Computed values

compound	case	functional	remark	result
O vacancy with added H near the amorphous Al$_{2}$O$_{3}$/amorphous In$_{3}$GaZn$_{2}$O$_{8}$ interface	d$_{int}$ = 0.4 Å (in a-In$_{3}$GaZn$_{2}$O$_{8}$, from interface #1)	DFT-HSE06	one site in one model; not checked against measurements	binding energy (positive if bound) relative to a free H atom (charge +1 before and after) 3.49 eV
an O dangling bond (backed by two Al) with added H near the interface of amorphous Al2O3 on monolayer MoS2	1.2 Å into the amorphous Al2O3 from interface 1	HISS	one site in one model; the defect moves or rebonds away from this site; includes a wider rearrangement of the stack; its depth differs with its charge; a lower structure may be missing; not checked against measurements	binding energy (positive if bound) relative to a free H atom (Fermi level at the VBM of monolayer MoS2) 4.31 eV
an O vacancy with added H near the interface of amorphous Al2O3 on amorphous InGaZnO4	2.0 Å into the amorphous Al2O3 from interface 2	DFT-r2SCAN	one site in one model; a lower structure may be missing; the passivant doesn't stay bonded at the defect; a nearby site is lower; a lower state of another sort isn't counted; includes a wider rearrangement of the stack; not checked against measurements	binding energy (positive if bound) relative to a free H atom (Fermi level at the VBM of amorphous InGaZnO4) 4.43 eV; binding energy (positive if bound) relative to a free H atom (Fermi level at mid-gap of amorphous InGaZnO4) 3.68 eV; binding energy (positive if bound) relative to a free H atom (Fermi level at the CBM of amorphous InGaZnO4) 2.92 eV
near-interface Ge DB (three Ge back bonds) with extra H in Al$_{2}$O$_{3}$/Ge(001)	0.3 Å below the upper Al$_{2}$O$_{3}$/Ge(001) interface (interface 1), in the Ge	HISS	one site in one model; includes a wider rearrangement of the stack; a lower structure may be missing; not checked against measurements	binding energy (positive if bound) relative to a free H atom (Fermi level at the VBM of Ge) 1.07 eV; binding energy (positive if bound) relative to a free H atom (Fermi level at mid-gap of Ge) 1.54 eV; binding energy (positive if bound) relative to a free H atom (Fermi level at the CBM of Ge) 2.00 eV
a Si vacancy with added H near the interface of SiO2 on the polar faces of 4H-SiC	3.2 Å into the 4H-SiC from interface 1, the Si face, (0001), of 4H-SiC against SiO2	HISS	one site in one model; not checked against measurements	binding energy (positive if bound) relative to a free H atom (charge -1 before and after) 4.33 eV; binding energy (positive if bound) relative to a free H atom (charge -2 before and after) 4.44 eV; binding energy (positive if bound) relative to a free H atom (charge -3 before and after) 4.47 eV; binding energy (positive if bound) relative to a free H atom (Fermi level at the CBM of 4H-SiC) 4.47 eV
an O vacancy with added H near the interface of amorphous HfO2 on amorphous In2O3	5.4 Å into the amorphous HfO2 from interface 1	HISS	one site in one model; a nearby site is lower; a lower state of another sort isn't counted; a lower structure may be missing; the passivant doesn't stay bonded at the defect; includes a wider rearrangement of the stack; not checked against measurements	binding energy (positive if bound) relative to a free H atom (Fermi level at the VBM of amorphous In2O3) 7.76 eV; binding energy (positive if bound) relative to a free H atom (Fermi level at mid-gap of amorphous In2O3) 6.28 eV; binding energy (positive if bound) relative to a free H atom (Fermi level at the CBM of amorphous In2O3) 4.80 eV
an O vacancy with added H near the interface of HfO2 on Si(001)	0.3 Å into the amorphous HfO2 from interface 1, the upper (001) face of Si against HfO2	DFT-HSE06	one site in one model; the defect moves or rebonds away from this site; a nearby site is lower; the passivant doesn't stay bonded at the defect; includes a wider rearrangement of the stack; not checked against measurements	binding energy (positive if bound) relative to a free H atom (Fermi level at the VBM of Si) 4.80 eV; binding energy (positive if bound) relative to a free H atom (Fermi level at mid-gap of Si) 3.11 eV
H-decorated N dangling bond at an Si–N–Si site close to the Si$_{2}$N$_{2}$O-on-Si(001) interface	d$_{int}$ = 0.4 Å (in a-Si$_{2}$N$_{2}$O, from interface #1)	DFT-r2SCAN	one site in one model; the defect moves or rebonds away from this site; a lower structure may be missing; not checked against measurements	binding energy (positive if bound) relative to a free H atom (charge 0 before and after) 2.97 eV; binding energy (positive if bound) relative to a free H atom (Fermi level at mid-gap of Si) 2.97 eV; binding energy (positive if bound) relative to a free H atom (Fermi level at the CBM of Si) 2.97 eV
an N dangling bond (backed by two Si) with added H near the interface of Si3N4 on Si(001)	3.1 Å into the amorphous Si3N4 from interface 1	DFT-HSE06	one site in one model; a lower structure may be missing; not checked against measurements	binding energy (positive if bound) relative to a free H atom (charge 0 before and after) 4.70 eV; binding energy (positive if bound) relative to a free H atom (Fermi level at the VBM of Si) 4.61 eV; binding energy (positive if bound) relative to a free H atom (Fermi level at mid-gap of Si) 4.05 eV; binding energy (positive if bound) relative to a free H atom (Fermi level at the CBM of Si) 3.49 eV
W on In's site with added H near the interface of amorphous HfO2 on amorphous In3GaZn2O8	3.0 Å into the amorphous In3GaZn2O8 from interface 1	DFT-r2SCAN	one site in one model; not checked against measurements	binding energy (positive if bound) relative to a free H atom (charge +2 before and after) 2.15 eV
O-centered Hf₂O dangling bond near the monolayer WSe$_{2}$–amorphous HfO$_{2}$ interface after H addition	d$_{int}$ = 1.1 Å (in a-HfO$_{2}$, from interface #1)	r2SCAN+rVV10	one site in one model; a lower structure may be missing; not checked against measurements	binding energy (positive if bound) relative to a free H atom (Fermi level at the VBM of monolayer WSe2) 3.65 eV; binding energy (positive if bound) relative to a free H atom (Fermi level at mid-gap of monolayer WSe2) 2.94 eV; binding energy (positive if bound) relative to a free H atom (Fermi level at the CBM of monolayer WSe2) 2.24 eV
SiO$_{2}$ on Si$_{0.75}$Ge$_{0.25}$(110) strained to the silicon lattice	Si dangling bond (backed by three Si, a centre of the Pb family) with added H near the interface, 0.8 angstroms inside the Si$_{0.75}$Ge$_{0.25}$ from interface 2	HISS	one site in one model; a lower structure may be missing; the same calculation in HSE06 missed its lab check	binding energy (positive if bound) relative to a free H atom (charge 0 before and after) 3.42 eV; binding energy (positive if bound) relative to a free H atom (Fermi level at the VBM of Si0.75Ge0.25) 3.40 eV; binding energy (positive if bound) relative to a free H atom (Fermi level at mid-gap of Si0.75Ge0.25) 3.42 eV; binding energy (positive if bound) relative to a free H atom (Fermi level at the CBM of Si0.75Ge0.25) 3.42 eV
O vacancy with one extra H atom near the interface between (001)-oriented bixbyite In$_{2}$O$_{3}$ and an amorphous Al$_{2}$O$_{3}$ overlayer	d$_{int}$ = 1.9 Å (in a-Al$_{2}$O$_{3}$, from interface #1)	HISS	one site in one model; includes a wider rearrangement of the stack; a lower structure may be missing; the passivant doesn't stay bonded at the defect; its depth differs with its charge; not checked against measurements	binding energy (positive if bound) relative to a free H atom (Fermi level at the VBM of bixbyite In2O3) 6.73 eV; binding energy (positive if bound) relative to a free H atom (Fermi level at mid-gap of bixbyite In2O3) 4.96 eV; binding energy (positive if bound) relative to a free H atom (Fermi level at the CBM of bixbyite In2O3) 3.18 eV
O vacancy with added H near the amorphous Al$_{2}$O$_{3}$/amorphous InGaZn$_{4}$O$_{7}$ interface	d$_{int}$ = 0.4 Å (in a-Al$_{2}$O$_{3}$, from interface #2)	DFT-r2SCAN	one site in one model; the passivant doesn't stay bonded at the defect; includes a wider rearrangement of the stack; not checked against measurements	binding energy (positive if bound) relative to a free H atom (charge +1 before and after) 3.82 eV
an O vacancy with added H near the interface of amorphous SiO2 on amorphous InGaZnO4 (model 2)	3.2 Å into the amorphous InGaZnO4 from interface 1	HISS	one site in one model; a nearby site is lower; a lower state of another sort isn't counted; a lower structure may be missing; the passivant doesn't stay bonded at the defect; includes a wider rearrangement of the stack; an unsure charge correction; not checked against measurements	binding energy (positive if bound) relative to a free H atom (Fermi level at the VBM of amorphous InGaZnO4) 7.53 eV; binding energy (positive if bound) relative to a free H atom (Fermi level at mid-gap of amorphous InGaZnO4) 5.75 eV
Mg on Ga's site with added H near the interface of amorphous HfO2 on amorphous InGa3Zn2O8	2.9 Å into the amorphous InGa3Zn2O8 from interface 1	DFT-HSE06	one site in one model; not checked against measurements	binding energy (positive if bound) relative to a free H atom (charge +1 before and after) 4.43 eV; binding energy (positive if bound) relative to a free H atom (charge 0 before and after) 4.81 eV; binding energy (positive if bound) relative to a free H atom (Fermi level at the VBM of amorphous InGa3Zn2O8) 5.81 eV; binding energy (positive if bound) relative to a free H atom (Fermi level at mid-gap of amorphous InGa3Zn2O8) 4.81 eV; binding energy (positive if bound) relative to a free H atom (Fermi level at the CBM of amorphous InGa3Zn2O8) 3.47 eV
Si vacancy with added H near the interface of SiO2 on Si(001) (model 3)	3.4 Å deep in Si, measured from interface 1	DFT-HSE06	one site in one model; includes a wider rearrangement of the stack; not checked against measurements	binding energy (positive if bound) relative to a free H atom (charge -1 before and after) 3.05 eV; binding energy (positive if bound) relative to a free H atom (charge -2 before and after) 2.83 eV; binding energy (positive if bound) relative to a free H atom (Fermi level at the CBM of Si) 3.05 eV
Cl on S's site with added H near the interface of amorphous HfO2 on monolayer MoS2	1.3 Å into the monolayer MoS2 from interface 1	HISS	one site in one model; not checked against measurements	binding energy (positive if bound) relative to a free H atom (charge +1 before and after) 3.49 eV; binding energy (positive if bound) relative to a free H atom (Fermi level at the VBM of monolayer MoS2) 4.90 eV; binding energy (positive if bound) relative to a free H atom (Fermi level at mid-gap of monolayer MoS2) 3.83 eV
N dangling bond (backed by three Ga) with added H near the interface of Al2O3 on GaN(0001)	1.3 Å from the Al$_{2}$O$_{3}$/N-face GaN(000$\bar{1}$) interface (interface 2), on the GaN side	HISS	one site in one model; a lower structure may be missing; not checked against measurements	binding energy (positive if bound) relative to a free H atom (charge 0 before and after) 4.87 eV; binding energy (positive if bound) relative to a free H atom (Fermi level at the VBM of GaN) 4.87 eV; binding energy (positive if bound) relative to a free H atom (Fermi level at mid-gap of GaN) 4.77 eV; binding energy (positive if bound) relative to a free H atom (Fermi level at the CBM of GaN) 2.74 eV
Si(001)/Si$_{4}$O$_{5}$N$_{2}$ system	Si dangling bond (backed by three Si, a centre of the Pb family) with added H near the interface, 0.9 Å deep in Si, measured from interface 1	DFT-HSE06	one site in one model; a lower structure may be missing; this method missed its lab check	binding energy (positive if bound) relative to a free H atom (charge 0 before and after) 3.19 eV; binding energy (positive if bound) relative to a free H atom (Fermi level at the VBM of Si) 3.19 eV; binding energy (positive if bound) relative to a free H atom (Fermi level at mid-gap of Si) 3.19 eV; binding energy (positive if bound) relative to a free H atom (Fermi level at the CBM of Si) 3.15 eV
O vacancy with added H near the interface of La-doped HfO2/SiO2 on Si(001)	0.2 Å into the amorphous HfO2 from interface 2, the first interface of SiO2 with HfO2	HISS	one site in one model; includes a wider rearrangement of the stack; not checked against measurements	binding energy (positive if bound) relative to a free H atom (charge +1 before and after) 3.45 eV
an O vacancy with added H near the interface of amorphous HfO2 on amorphous InGaZnO4	1.1 Å into the amorphous HfO2 from interface 1	HISS	one site in one model; a nearby site is lower; a lower state of another sort isn't counted; a lower structure may be missing; the passivant doesn't stay bonded at the defect; its depth differs with its charge; not checked against measurements	binding energy (positive if bound) relative to a free H atom (charge +2 before and after) 2.63 eV
Ga dangling bond (backed by three As) with added H near the interface of Al2O3 on In0.5Ga0.5As(110)	0.8 Å inside In$_{0.5}$Ga$_{0.5}$As from its lower (110) interface with Al$_{2}$O$_{3}$ (interface 2)	DFT-HSE06	one site in one model; a lower structure may be missing; not checked against measurements	binding energy (positive if bound) relative to a free H atom (charge 0 before and after) 3.03 eV; binding energy (positive if bound) relative to a free H atom (Fermi level at the VBM of In0.5Ga0.5As) 1.81 eV; binding energy (positive if bound) relative to a free H atom (Fermi level at mid-gap of In0.5Ga0.5As) 2.07 eV; binding energy (positive if bound) relative to a free H atom (Fermi level at the CBM of In0.5Ga0.5As) 2.33 eV
substitutional nitrogen (N_O) with additional hydrogen near the a-HfO$_{2}$/a-InGaZn$_{4}$O$_{7}$ heterointerface	d$_{int}$ = 6.7 Å (in a-InGaZn$_{4}$O$_{7}$, from interface #1)	HISS	one site in one model; not checked against measurements	binding energy (positive if bound) relative to a free H atom (charge 0 before and after) 4.42 eV; binding energy (positive if bound) relative to a free H atom (Fermi level at the CBM of amorphous InGaZn4O7) 3.17 eV
O vacancy with added H near the interface of amorphous Al2O3 on β-Ga2O3(-201)	d$_{int}$ = 1.1 Å (in a-Al$_{2}$O$_{3}$, from interface #1)	DFT-HSE06	one site in one model; a lower structure may be missing; the passivant doesn't stay bonded at the defect; a nearby site is lower; a lower state of another sort isn't counted; not checked against measurements	binding energy (positive if bound) relative to a free H atom (Fermi level at the VBM of β-Ga2O3) 5.28 eV; binding energy (positive if bound) relative to a free H atom (Fermi level at mid-gap of β-Ga2O3) 3.18 eV
a Si dangling bond (backed by two Ge and one Si) with added H near the interface of HfO2/SiO2 on Si0.75Ge0.25(001) strained to Si	0.6 Å into the Si0.75Ge0.25 from interface 4, the lower (001) face of Si0.75Ge0.25 against SiO2	HISS	one site in one model; a lower structure may be missing; the same calculation in HSE06 missed its lab check	binding energy (positive if bound) relative to a free H atom (charge 0 before and after) 3.40 eV; binding energy (positive if bound) relative to a free H atom (Fermi level at the VBM of Si0.75Ge0.25) 3.40 eV; binding energy (positive if bound) relative to a free H atom (Fermi level at mid-gap of Si0.75Ge0.25) 3.40 eV; binding energy (positive if bound) relative to a free H atom (Fermi level at the CBM of Si0.75Ge0.25) 3.03 eV